[revTPSS] CdZnSeO (space group I212121) (remark: doubtful: the gap is so narrow that the bands may be crossed or inverted): calculated bandgap = 0.1 eV
[DFT (PBEsol)] MgCd4S5 (space group I-4m2): calculated bandgap = 1.3 eV
[rev-vdW-DF2] WMo2S4Se2 (space group P3m1), [1-100] axis strained uniaxially by +2.25%: calculated bandgap = 0.4 eV
[WC] Li3Zn (space group Fm-3m): calculated bandgap = 0.0 eV
[HSE06@PBE] calcite-type gallium orthoborate: calculated bandgap = 6.0 eV
[DFT (PBEsol)] Fe3CoPdNi (space group Cm), [001] axis strained uniaxially by +2.4%: calculated bandgap = 0.0 eV
[AM05+SOC] AuCuSn2 (space group P-3m1), +3.6% uniaxial strain along [0001]: calculated bandgap = 0.0 eV
[HSE06@PBE] rutile-type zinc(II) fluoride, [001] axis strained uniaxially by -1.5%: calculated bandgap = 6.0 eV [observed: unstrained ZnF2 (P42/mnm): band gap 7.0 eV]
[GW (G0W0@PBE)] CuPt-ordered InAlP2 (space group R3m): calculated bandgap = 2.0 eV [observed: Al0.5In0.5P (alloy, F-43m): smallest direct gap 2.61 eV (film, 6e+17 carriers per cm³, p-type cladding layer in laser structure, photoreflectance)]
[PBE0@PBE] InAlO3 (space group Cm), -3% biaxial strain in the (001) plane: calculated bandgap = 4.2 eV
[rev-vdW-DF2] HgSnS2 (space group P-6m2) (remark: doubtful: the gap is so narrow that the bands may be crossed or inverted): calculated bandgap = 0.0 eV
[HSE06@PBE] Al4P3Sb (space group Cm), under +2.4% shear between [010] and [001]: calculated bandgap = 1.3 eV
[HSE06@PBE] NaTaSeS (space group P-6m2): calculated bandgap = 0.9 eV
[PBEsol+U] HfZr2TiO8 (space group C222), C222 ordering, 50% unlike pairs: calculated bandgap = 3.1 eV
[DFT (PBEsol)] antipolar orthorhombic hafnium(IV) oxide, (100) biaxial strain, ε = +1.6%: calculated bandgap = 3.9 eV [observed: unstrained HfO2 (monoclinic, P21/c): band gap 5.8 eV]
[HSE06@PBE] Zn2HfSnO6 (space group R3), -2% biaxial strain in the (0001) plane: calculated bandgap = 4.7 eV
[DFT (PBE)] dolomite-type SrB2SnO6, (0001) biaxial strain, ε = +1%: calculated bandgap = 3.5 eV
[PW91] TiWAl6 (space group P4/mmm): calculated bandgap = 0.0 eV
[DFT (PBEsol)] barium diazenide (BaN2) (space group C2/c), [100] axis strained uniaxially by -2.4%: calculated bandgap = 0.0 eV
[DFT-LDA] PtPdGeSi (space group P21): calculated bandgap = 0.0 eV
[GFN1-xTB (tight binding)] anti-CdI2-type dititanium monoxide: calculated bandgap = 0.0 eV
[DFT (PBEsol)] Ta2W3CN4 (space group I4/mmm): calculated bandgap = 0.0 eV
[r²SCANh] Ga2SeS (space group R3m): calculated bandgap = 2.0 eV
[DFT (r2SCAN)] TaCr5N6 (space group P-6m2), (0001) biaxial strain, ε = -1.5%: calculated bandgap = 0.0 eV